First-principles data

Crystal; Symmetry; Case; experiment; Functional; Remark; Result
Bi3Se4; R-3m; Ga substituting for Bi (site 2 of 2), 1 in 12; -; r²SCAN+D3(BJ); -; mean density of states in a window of roughly ±0.4 eV centred on E_F 0.292 states/eV per atom
Ti2Sn; P63/mmc, No. 194; -; a = 4.65 Å (hP6); GGA-PBEsol; -; "a 4.692 Å; lattice parameter c 5.568 Å"
CuAu-ordered CuInS2; P-4m2; -; -; DFT-LDA; -; "G_VRH 28.05 GPa; isotropic Young's modulus in the Voigt–Reuss–Hill (VRH) scheme 75.59 GPa; C11 132.3 GPa; C12 45.71 GPa; C13 70.31 GPa"
HfZrAsP; R3m; neutral Zr vacancy, 28-atom cell, from the pure elements; -; GGA-PBEsol; -; formation enthalpy 4.29 eV
NaTi2Cl6; P-31m, No. 162; neutral Ti monovacancy, relative to the pure elements, supercell of 27 atoms; -; MACE-MPA-0 (machine-learned potential); -; formation enthalpy 1.11 eV
Rb2CuAuCl6; I4/mmm, No. 139; -; -; HSE; -; "E_onset (α = 10 μm⁻¹) 1.299 eV; RI at 589 nm 1.192; RI at 193 nm 1.632; optical extinction coefficient at a wavelength of 193 nm 0.386"
Ta4MoVC6; C2/m, No. 12; (100) surface plane, thickness t = 9.3 Å; -; DFT-LDA; -; vacuum work function 4.13 eV
MgZn2N2; P-3m1; (11-20) surface, 5.0 Å film; -; GGA-PBEsol; -; vacuum work function 4.91 eV
Y9ZnGa2; Cmmm; -; -; PET-MAD-S 1.6 (machine-learned potential); -; mean atomic volume 28.3 Å3/atom
Rb2ZrBr3Cl3; Fmm2, No. 42; -; -; r²SCAN; -; mean atomic volume 32.2 Å3/atom
L10 NbIr; -; substitutional Ge impurity at the Ir site, substituted fraction x = 1/16; -; r²SCAN; -; "a 2.849 Å; lattice parameter c 3.905 Å; ⟨d⟩ from the doped site to its 12 NNs 2.856 Å; relative change in volume per atom 0.069 %"
Zr2MoB6; P6/mmm, No. 191; neutral interstitial B, relative to the pure elements, supercell of 27 atoms; -; HSE; doubtful: it includes the strain energy of another functional's geometry; formation enthalpy 4.37 eV
BaPbF6; R-3; (11-20) surface, 7.4 Å film; -; HSE; -; calculated energy band gap 5.79 eV
In3Ga2Sb5; F222, No. 22; substitutional Sn impurity at the Sb site (site 3 of 3), substituted fraction x = 1/15; -; PET-OMAD-S+D3(BJ) (machine-learned potential); -; ΔE_sub 0.60 eV
TiRh2Ge; I4/mmm, No. 139; -; -; HSE12; -; mean density of states in a window of roughly ±0.4 eV centred on E_F 0.129 states/eV per atom
Nb2AsP; C2, No. 5; substitutional Zr impurity at the Nb site (site 3 of 5), substituted fraction x = 1/16; -; HSE; -; calculated widest gap in the density of states around E_F 0.204 eV
In6AlP3As4; Cm; S substituting for As (site 4 of 4), 1 in 12; -; GGA-PBEsol; -; ΔE_sub -1.24 eV
Ba2SiS4 (barium orthothiosilicate); P21/m, No. 11; neutral antisite S on the Si sublattice, relative to the pure elements, supercell of 28 atoms; -; r²SCAN; -; formation enthalpy 4.63 eV
Mg4ScSe5; I4/mmm, No. 139; (001) surface plane, thickness t = 13.7 Å; -; GGA-PBEsol; -; vacuum work function 3.01 eV
Ag6TeO6 (silver orthotellurate); R-3, No. 148; (11-20) surface plane, thickness t = 5.1 Å; -; GGA-PBEsol; -; γ_surf 0.52 J m-2
CrPS3Te; C2/m, No. 12; -; -; mTASK; -; magnetization M 0.50 μB/atom
Y3Te2Se; I4/mmm, No. 139; (001) surface plane, thickness t = 9.1 Å; -; DFT-LDA; -; mean density of states in a window of roughly ±0.2 eV centred on E_F 0.449 states/eV per atom
SnSi7C2Ge6; Imm2, No. 44; neutral antisite Sn on the Si sublattice (next to 2 C and 2 Ge), 32-atom host supercell; -; AM05; -; mean density of states in a window of roughly ±0.4 eV centred on E_F 0.201 states/eV per atom
Au3In2Sn; -; slab cut parallel to the (010) plane, ~8 Å thick, indexed on the ordered crystal's axes, outermost In replaced by Bi; -; HSE; doubtful; mean density of states in a window of roughly ±0.2 eV centred on E_F 0.274 states/eV per atom
ScBiSe; P4/nmm; -; -; DFT-LDA; -; mean density of states in a window of roughly ±0.2 eV centred on E_F 0.508 states/eV per atom
VPt2Se4Te2; C2/m; Bi substituting for Te, 1 in 6; -; HSE06+D3(BJ); -; "mean density of states in a window of roughly ±0.4 eV centred on E_F 0.201 states/eV per atom; spin polarization ratio near the Fermi energy 8.17 %; M_tot per cell 5.162 μB; maximum site-projected spin moment 1.872 μB"
Mo2PtSe6; C2/m; -; -; mBEEF; doubtful: it includes the strain energy of another functional's geometry; heat of formation -0.43 eV/atom
SrZn2GeSi; I4mm, No. 107; -; -; N12; doubtful: it includes the strain energy of another functional's geometry; heat of formation -0.30 eV/atom
GdVO4; -; (100) film, about 7 Å thick; -; GGA-PBEsol; -; magnetization M 1.17 μB/atom
wolframite InTaO4; P2/c; Nb substituting for In, 1 in 4; -; SCAN; -; "calculated widest gap in the density of states around E_F 3.219 eV; calculated E_LUMO − E_HOMO 0.527 eV"
CeCr2CSi2; P4/mmm, No. 123; neutral antisite C on the Si sublattice, relative to the pure elements, supercell of 24 atoms; -; r²SCAN; -; formation enthalpy 2.06 eV
K3LaBr6; R-3, No. 148; (11-20) surface plane, thickness t = 16.5 Å; -; HSE; -; calculated direct gap E_g,dir 4.862 eV